{"formula": "HCO adsorbed on Ru(10-15) precovered with 1.2 chd per nm²", "case": "1.69 nm² cell, chd: 1,3-cyclohexadiene", "xc": "RPBE//rev-vdW-DF2", "remark": "the same calculation in rev-vdW-DF2 missed its lab check on clean surfaces; the clean surface's cell may differ in width", "adsorption energy difference from the bare surface (positive if weaker) [eV]": 0.45}
{"formula": "HI on the (110) surface of molybdenum precovered with 2.7 CH₂CHCH₂ species per nm²", "case": "1.12 nm² of surface per periodic cell", "xc": "RPBE//rev-vdW-DF2", "remark": "the same calculation in rev-vdW-DF2 missed its lab check on clean surfaces; an adsorbed state may be short-lived", "adsorption energy difference from the bare surface (positive if weaker) [eV]": 0.26}